RbCoIrCl6 (C2) was studied in r2SCAN+U+rVV10, where its hole mass (at 5° from a) equals 4.4 m_e, its hole mass (along b) equals 6.4 m_e and its hole mass (at 5° from the normal to the ab plane) equals 11 m_e.

Within r2SCAN, La2AuGe (P21/m) is found to have a states at the Fermi level per eV per atom of its element (La 5d) of 0.97, a states at the Fermi level per eV per atom of its element (La 4f) of 0.089, a states at the Fermi level per eV per atom of its element (Au 5d) of 0.064, a states at the Fermi level per eV per atom of its element (Ge 4s) of 0.015 and a states at the Fermi level per eV per atom of its element (Ge 4p) of 0.26.

Within r2SCAN+U, MgNbMoO6 (P42nm) is found to have an effective density of valence states at 300 K of 1.4e+20 per cm³, a distance to the next valence band of its spin of 0.28 eV and a distance to the valence top of the other spin of 0.82 eV.

Ba5Sn2Sb6 (Pbam) was studied in r2SCAN+rVV10, where its volume equals 38.5 Å³ per atom.

Within r2SCAN+U, Li3Mn3CrO8 (C2/m) is found to have a mean Bader charge (Li) of 0.91 e, a mean Bader charge (Mn) of 1.85 e, a mean Bader charge (Cr) of 1.80 e and a mean Bader charge (O) of -1.26 e.

MnSc2HfS6 (R3) was studied in r2SCAN, where its field gradient Vzz (Mn) equals 0.53 ×10²¹ V/m², its field gradient's asymmetry (Mn) equals 0.00, its quadrupole coupling size (Mn) equals 4.25 MHz, its highest NQR line (Mn) equals 1.28 MHz, its field gradient Vzz (Hf) equals -1.55 ×10²¹ V/m² and its field gradient's asymmetry (Hf) equals 0.00.

Ba2LaPaO6 (P21/c) was studied in r2SCAN shifted to the HSE06 gap, where its refractive index at 589 nm (nearly perpendicular to the ab plane) equals 1.95, its refractive index at 589 nm (along b) equals 1.96 and its refractive index at 589 nm (at 3° from a) equals 1.97.

TbZn12 (I4/mmm) was studied in r2SCAN, where its unscreened plasma energy of free electrons equals 5.89 eV, its least unscreened plasma energy over polarisations equals 5.11 eV, its lowest plasmon equals 12.37 eV, its sunlight absorbed by an opaque piece equals 32 %, its daylight through a 10 nm film equals 10 % and its width of hyperbolic range equals 0.00 eV.

Within r2SCAN, Zr3Pd4Si4 (Immm) is found to have an elastic constant (C11) of 275 GPa, an elastic constant (C12) of 129 GPa, an elastic constant (C13) of 114 GPa, an elastic constant (C22) of 280 GPa, an elastic constant (C23) of 104 GPa and an elastic constant (C33) of 322 GPa.

Within r2SCAN+rVV10, the 121Sb Mössbauer parameters of Y6Sb3AsSe2 (C2/m) is found to have a mean isomer shift against InSb of 1.63 mm/s.

Within r2SCAN, BaZn3 (Pmmn) is found to have a mean Bader basin volume (Ba) of 31.4 Å³ and a mean Bader basin volume (Zn) of 22.0 Å³.

CePaSi2O8 (I-4m2) was studied in HSE06, where its calculated least direct gap equals 1.26 eV.

RaLa2Cr2TiO9 (Cmmm) was studied in r2SCAN+U, where its sizes of spin moments (with spin-orbit coupling, Cr) equals 2.34 μB.

SrYON (Pbcm) was studied in r2SCAN, where its mean Bader basin volume (Sr) equals 18.6 Å³, its mean Bader basin volume (Y) equals 14.8 Å³, its mean Bader basin volume (O) equals 19.1 Å³ and its mean Bader basin volume (N) equals 22.0 Å³.

BaAu4In2Ga (R-3m) was studied in r2SCAN, where its wavelength (dip in reflectance) equals 650 nm and its reflectance (dip in reflectance) equals 65 %.

Fe2Pt3Zn (P4/mmm) was studied in r2SCAN (remark: metallic, and in good metals electrons carry most of the heat), where its bulk over shear modulus equals 2.49, its longitudinal sound speed equals 4.63 km/s, its transverse sound speed equals 2.37 km/s, its mean sound speed equals 2.66 km/s, its Debye temperature equals 328 K and its minimum lattice thermal conductivity equals 0.90 W/(m K).

Ba2PbZrO6 (Fm-3m) was studied in r2SCAN, where its formation energy equals -2.76 eV per atom.

Within r2SCAN+U, MgUF5 (C2/c) is found to have an electrons per atom (filled shells, U 6d) of 0.9, a band centre from the valence band top (filled shells, U 6d) of -7.53 eV, an electrons per atom (filled shells, U 5f) of 3.2, a band centre from the valence band top (filled shells, U 5f) of -0.19 eV, an electrons per atom (filled shells, F 2p) of 5.6 and a band centre from the valence band top (filled shells, F 2p) of -6.94 eV.

Y3Mg2Ni2 (Cmmm) was studied in r2SCAN, where its plasma frequency equals 2.89 eV, its rms Fermi velocity equals 3.58 ×10⁵ m/s, its resistivity times mean free path equals 23.7 ×10⁻¹⁶ Ω m², its lowest plasma frequency equals 2.28 eV, its highest plasma frequency equals 3.25 eV and its resistivity times mean free path along best axis equals 18.8 ×10⁻¹⁶ Ω m².

Within r2SCAN, Zr6PtSb2 (P-62m) is found to have a bulk modulus of 125 GPa.

Within r2SCAN, zircon-type ZrSiO4 is found to have a field gradient Vzz (O) of 4.59 ×10²¹ V/m², a field gradient's asymmetry (O) of 0.81, a quadrupole coupling size (O) of 2.84 MHz and a highest NQR line (O) of 0.775 MHz.

Zr3P2 (Pnma) was studied in r2SCAN, where its resistivity times mean free path along worst axis equals 39.8 ×10⁻¹⁶ Ω m².

Within r2SCAN, Y4Cu3In (R-3m) is found to have a states at the Fermi level per eV per atom of its element (Y 4d) of 0.83, a states at the Fermi level per eV per atom of its element (Cu 3d) of 0.11, a states at the Fermi level per eV per atom of its element (In 5s) of 0.021 and a states at the Fermi level per eV per atom of its element (In 5p) of 0.52.

CuZn8 (I4/mmm) was studied in r2SCAN, where its absorption of a small sphere in water (400 to 700 nm) equals 8.0 μm²/μm³ and its absorption of a small sphere in water (700 to 1350 nm) equals 0.88 μm²/μm³.